Formula  Case  Method  Remark  Energy of the crystal that it was cut from relative to the bulk monoclinic (P21/c) phase [meV per cation]
vacuum-separated Hf0.5Zr0.5O2 (111) slab containing 5 cation planes and constructed from the non-centrosymmetric orthorhombic structure (space group Pca2_1)  spontaneous polarization along c, Hf/Zr/Hf/Zr plane sequence, top and bottom surfaces each with 6 H2O added per 45 Å²  one-shot HSE06 on r2SCAN+rVV10 orbitals and geometries  not checked against measurements  66.1
vacuum-separated HfO2 (011) slab containing 8 cation planes and constructed from the non-centrosymmetric orthorhombic structure (space group Pca2_1)  top and bottom surfaces each with 1 NH replacing oxygen per 37 Å² cell, polar direction c  r2SCAN+rVV10  not checked against measurements  44.8